[DFT-r2SCAN] HfZrO4 (Pc), vacancy of Hf, net spin 1 μB at charge -3 and 0 μB at charge -4 (remark: one charge is never the lowest (negative U); such energies were too low in their lab check): Eem for electron capture at q = -3 (vertical, if radiative) = 1.92 eV, E_abs for electron photoemission to the conduction band from q = -4 (vertical) = 4.27 eV
[DD-r²SCAN] alpha-aluminum(III) oxide (R-3c, rhombohedral), Ge substituting for Al adjacent to an O vacancy, total magnetization (μB): 1 for q = -2, 0 for q = -3 (remark: the same atoms are lower as another defect; a lower electronic state was found; such values missed their lab check): Eem for electron capture at q = -2 (vertical, if radiative) = 0.47 eV, E_abs for electron photoemission to the conduction band from q = -3 (vertical) = 3.31 eV, vertical photoluminescence energy for hole capture at charge -3 = 6.84 eV, E_abs for hole photoemission to the valence band from q = -2 (vertical) = 9.68 eV
[DD-r²SCAN] α-gallium mononitride, Al substituting for Ga adjacent to a Ga vacancy, total magnetization (μB): 3 for q = 0, 2 for q = -1 (remark: the spin is unsure; such values missed their lab check): Eem for electron capture at q = 0 (vertical, if radiative) = 1.46 eV, E_abs for electron photoemission to the conduction band from q = -1 (vertical) = 2.56 eV, vertical photoluminescence energy for hole capture at charge -1 = 1.13 eV, E_abs for hole photoemission to the valence band from q = 0 (vertical) = 2.23 eV
[DD-r²SCAN] β-carborundum, Sc substituting for Si, total magnetization (μB): 0 for q = +1, 1 for q = 0 (remark: the spin is unsure; may be a broken-symmetry spin state; such values missed their lab check): Eem for electron capture at q = +1 (vertical, if radiative) = 1.93 eV, E_abs for hole photoemission to the valence band from q = +1 (vertical) = 0.67 eV
[DFT-HSE06] diamond cubic elemental silicon, substitutional Sb impurity adjacent to a Si interstitial, overall spin moment 0 μB when the defect charge is +3, 1 μB when it is +2, metastable arrangement when it is +2 (remark: the pair isn't bound at some charges; such energies were too low in their lab check): Eem for electron capture at q = +3 (vertical, if radiative) = 0.64 eV, E_abs for hole photoemission to the valence band from q = +3 (vertical) = 0.50 eV
[HISS] hexagonal lanthanum sesquioxide (P-3m1, trigonal), C substituting for O, overall spin moment 0 μB when the defect charge is +4, 1 μB when it is +3, metastable arrangement when it is +4 (remark: one charge is never the lowest (negative U); such values missed their lab check): Eem for electron capture at q = +4 (vertical, if radiative) = 1.33 eV, E_abs for electron photoemission to the conduction band from q = +3 (vertical) = 4.12 eV
[DFT-r2SCAN] monoclinic hafnium(IV) oxide (P21/c, monoclinic), Si substituting for Hf adjacent to W substituting for Hf, overall spin moment 2 μB when the defect charge is -2, 1 μB when it is -3, metastable arrangement when it is -2 (remark: the pair isn't bound at some charges; one charge would lose its carrier to a band; the host also self-traps holes; such energies were too low in their lab check): vertical photoluminescence energy for hole capture at charge -3 = 3.89 eV
[DFT-HSE06] β-gallium sesquioxide, Li substituting for Ga adjacent to an O vacancy, O site: 3-fold Ga coordination, mean distance 1.91 Å, Ga site: 6-fold O coordination, mean distance 2.00 Å, net moment 1 μB (q = -1) and 0 μB (q = -2), metastable geometry for q = -2 (remark: one charge is never the lowest (negative U); the host also self-traps holes; such energies were too low in their lab check): vertical photoluminescence energy for hole capture at charge -2 = 1.65 eV
[DFT-HSE06] anatase titanium(IV) oxide (I41/amd, tetragonal), Co substituting for Ti, overall spin moment 1 μB when the defect charge is 0, 2 μB when it is -1, metastable arrangement when it is -1 (remark: the same atoms are lower as another defect; a lower electronic state was found; the host also self-traps holes; such energies were too low in their lab check): vertical photoluminescence energy for hole capture at charge -1 = 0.41 eV, E_abs for hole photoemission to the valence band from q = 0 (vertical) = 2.41 eV
[DFT-HSE06] α-quartz SiO2 (P3221), F on O's site next to a vacancy of O, net spin 1 μB at charge 0 and 0 μB at charge -1, in a metastable form at charge 0 (remark: it has rearranged away from the named sites; such energies were too low in their lab check): Eem for electron capture at q = 0 (vertical, if radiative) = 0.18 eV, E_abs for electron photoemission to the conduction band from q = -1 (vertical) = 5.92 eV, vertical photoluminescence energy for hole capture at charge -1 = 1.90 eV, E_abs for hole photoemission to the valence band from q = 0 (vertical) = 7.64 eV